Computed values

| crystal | symmetry | functional | result |
|---|---|---|---|
| C18H6Br2Cl6N | P-1 | r2SCAN+rVV10 | V_zz at the N nucleus -9.43 ×10²¹ V/m²; N quadrupolar asymmetry parameter η_Q 0.31; magnitude of e²qQ/h at the N site 4.66 MHz; highest NQR transition frequency for N 3.86 MHz |
| ScPd3Al2 | P4/mmm | r²SCAN | spectral reflectance R(λ) at 450 nm 32 %; spectral reflectance R(λ) at 550 nm 51 %; spectral reflectance R(λ) at 633 nm 64 %; spectral reflectance R(λ) at 650 nm 66 % |